formula  symmetry  functional  volume [Å^3/atom]
cubic BaPt<sub>4</sub>Cd  F-43m  DFT (PBEsol)  19.0